First-principles data

Formula, Space group, Theory, Result
LaCuSnTe, P4/nmm, GGA-PBEsol, cell volume per atom 24 Å³ per atom
wurtzite LiF, -, r2SCAN meta-GGA, hydrostatic piezoelectric charge coefficient 4.7 pC/N; lowest eigenvalue of the piezoelectric strain tensor d_3jk (field along polar axis 3) -13.3 pC/N; maximum shear piezoelectric coefficient 36.4 pC/N; largest squared coupling factor of the thickness-shear mode 34.3 %